At the B2GP-PLYP-D3(BJ)//ωB97X-D3(BJ) level, the gas-phase dissociative ionization e⁻ + MnCp(CO)2(CNMe) → Mn(CO)2(CNMe) + Cp⁺ + 2 e⁻ (CNMe: methyl isocyanide) (remark: this method's mean absolute error is over its lab check's limit; the double hybrid and the other functionals disagree; spin-contaminated) shows a thermochemical threshold energy at 0 K of 14.67 eV. At the PBE0-D3(BJ)//ωB97X-D3(BJ) level, the gas-phase dissociative ionization e⁻ + MoCl2(NCMe)2 → MoCl(NCMe)2⁺ (rearranged) + Cl + 2 e⁻ (NCMe: acetonitrile) (remark: not checked against measurements) shows a thermochemical threshold energy at 0 K of 9.60 eV. According to ωB97M-V//ωB97X-D3(BJ), the gas-phase dissociative electron attachment e⁻ + PtCpMe3 → PtCpMe2⁻ + CH3 (remark: not checked against measurements) has a thermochemical threshold energy at 0 K of 0.60 eV. At the PBE0-D3(BJ)//ωB97X-D3(BJ) level, the gas-phase ion-pair formation e⁻ + NbCl5(thf) → NbCl4(thf)⁺ + Cl⁻ + e⁻ (thf: tetrahydrofuran) (remark: not checked against measurements) shows a thermochemical threshold energy at 0 K of 6.44 eV. According to PBE0-D3(BJ)//ωB97X-D3(BJ), the gas-phase dissociative ionization e⁻ + PdMe2(PMe3) → PdMe(PMe3) + CH3⁺ + 2 e⁻ (remark: not checked against measurements) has a thermochemical threshold energy at 0 K of 11.92 eV. According to B2GP-PLYP-D3(BJ)//ωB97X-D3(BJ), the gas-phase dissociative ionization e⁻ + B(NH2)(NHtBu)2 → B(NHtBu)2 + NH2⁺ + 2 e⁻ (remark: not checked against measurements) has a thermochemical threshold energy at 0 K of 16.18 eV. According to PBE0-D3(BJ)//ωB97X-D3(BJ), the gas-phase ion-pair formation e⁻ + AsMe2(NiPr2) → AsMe2⁻ + NiPr2⁺ (rearranged) + e⁻ (remark: not checked against measurements) has a thermochemical threshold energy at 0 K of 6.32 eV. According to CCSD(T)//ωB97X-D3(BJ), the gas-phase dissociative ionization e⁻ + GaMe2(NMe3) → GaMe2⁺ + NMe3 + 2 e⁻ (remark: not checked against measurements) has a thermochemical threshold energy at 0 K of 6.81 eV. According to r2SCAN-D4//ωB97X-D3(BJ), the gas-phase dissociative ionization e⁻ + IrCp(CO)(NCMe) → IrCp(NCMe)⁺ (rearranged) + CO + 2 e⁻ (NCMe: acetonitrile) (remark: not checked against measurements) has a thermochemical threshold energy at 0 K of 8.96 eV. At the B2GP-PLYP-D3(BJ)//ωB97X-D3(BJ) level, the gas-phase dissociative ionization e⁻ + ScH(tBu)2 → Sc(tBu)2⁺ (rearranged) + H + 2 e⁻ (remark: not checked against measurements) shows a thermochemical threshold energy at 0 K of 8.00 eV. At the CCSD(T)//ωB97X-D3(BJ) level, the gas-phase dissociative electron attachment e⁻ + VCl3(NHMe) → VCl3 + NHMe⁻ (remark: not checked against measurements; some of this molecule's thresholds have a large triples correction) shows a thermochemical threshold energy at 0 K of 2.73 eV. At the ωB97M-V//ωB97X-D3(BJ) level, the gas-phase dissociative electron attachment e⁻ + Ti(NCO)(NMe2)3 → Ti(NCO)(NMe2)2⁻ + NMe2 (remark: not checked against measurements) shows a thermochemical threshold energy at 0 K of 2.54 eV. According to B2GP-PLYP-D3(BJ)//ωB97X-D3(BJ), the gas-phase dissociative ionization e⁻ + Ti(OMe)4(SMe2) → Ti(OMe)3(SMe2) + OCH3⁺ (rearranged) + 2 e⁻ (remark: not checked against measurements) has a thermochemical threshold energy at 0 K of 11.29 eV. At the r2SCAN-D4//ωB97X-D3(BJ) level, the gas-phase dissociative ionization e⁻ + Ti(NMe2)3(O2CH) → Ti(NMe2)3⁺ + O2CH + 2 e⁻ (remark: not checked against measurements) shows a thermochemical threshold energy at 0 K of 10.30 eV. According to ωB97M-V//ωB97X-D3(BJ), the gas-phase dissociative electron attachment e⁻ + V(OH)(OEt)3 → V(OH)(OEt)2⁻ + OEt (remark: not checked against measurements; a structure keeps a stray imaginary mode) has a thermochemical threshold energy at 0 K of 2.47 eV. According to ωB97M-V//ωB97X-D3(BJ), the gas-phase ion-pair formation e⁻ + LaH(NMe2)2 → La(NMe2)2⁺ + H⁻ + e⁻ (remark: not checked against measurements) has a thermochemical threshold energy at 0 K of 6.79 eV.